Computed values

MgO4Zn3 (#26), O-site N (site 3 of 4), site fraction 1/16 / PBEsol+U / net spin moment of the cell 1.001 μB / largest spin moment on one atom 0.444 μB
SrCaNb2O6 (I-42m), (100) surface, 11.2 Å film / r2SCAN+rVV10 / work function 2.61 eV
MnTe2 (P-3m1), sheet, 3 layers / LDA (VWN) / net magnetic moment 0.99 μB per atom
Sc5Sn3 (#193) / r2SCAN+SOC / density of states within about 0.4 eV of the Fermi level 0.669 states/eV per atom
MgCd2ZnO4 (P2/m), neutral Cd-on-Mg antisite, 32-atom cell / r²SCAN / mean outward shift of the defect site's first shell of neighbours 0.127 Å / largest shift of a host atom 0.131 Å
C4HgN4Rb2 (#141), neutral C on the N site, 44 atoms per supercell / DD-r2SCANH (remark: doubtful) / theoretical widest gap near the Fermi level 5.612 eV
Pd8Si2S (P-1), neutral Pd vacancy (13-fold site), 33-atom cell / GGA-PBEsol (remark: doubtful: it relaxed to a cell whose proportions differ from the given one's by over 8%) / density of states within about 0.4 eV of the Fermi level 0.398 states/eV per atom
Au4MgYZn2, thin (11-20)-oriented layer, film thickness ~9 Å / HISS / work function 4.28 eV
Al3NiPt (#156), Pt-site Pb (site 2 of 3), site fraction 1/12 / r²SCAN / lattice constant a 4.139 Å / lattice constant c 15.22 Å / mean distance from the doped site to its 11 nearest neighbours 2.877 Å / change in volume per atom 1.761 %
Ag8Au2In(001) slab (#12), 12.5 Å thin film / GGA-PBEsol / density of states within about 0.2 eV of the Fermi level 0.279 states/eV per atom
P2S4Zr5 (#166), P-site Se, site fraction 1/6 / HSE06+D3(BJ) (remark: doubtful: it includes the strain energy of another functional's geometry) / substitution energy 0.52 eV
Co2Ge2Sm(101) slab (#139), 7.3 Å thin film / PBEsol+DMFT / largest lasting moment of a d shell in the paramagnet 0.248 μB / largest instantaneous moment of a d shell 1.416 μB / mass enhancement of the quasiparticles 1.303